DD-RSH-CAM gives zinc-site arsenic (AsZn) in zinc blende ZnSe in No. 216 a shortest As–Se bond length, q = 0 of 2.51 Å, a displacement of As from the lattice site in charge state 0 of 0.85 Å, a shortest As–Zn bond length, q = -1 of 2.51 Å and a displacement of As from the lattice site in charge state -1 of 0.90 Å.